β-Si3N4(0001) with 6.0 NH2/nm² and 6.0 NH/nm², band of the antisymmetric C-H stretch of CH3 bonded to N (one mode per cell) at the reacting site after the step N-Hf(NH2)(NEtMe)2* + NH3 → N-Hf(NH2)2(NEtMe)* + HNEtMe (earlier: Hf(NEtMe)4 binds at N-H and loses NEtMe as HNEtMe, then NH3 replaces the grafted group's NEtMe with NH2, releasing HNEtMe), 1.5 nm² cell | DFT-PBEsol (remark: the product may have lower forms) | mean length of the stretching bonds: 1.104 Å